Computed values

r2SCAN meta-GGA run on monoclinic CaWN3 (C2/m) finished: average Bader volume of Ca = 13.1 Å³, average Bader volume of W = 11.6 Å³, average Bader volume of N = 15.9 Å³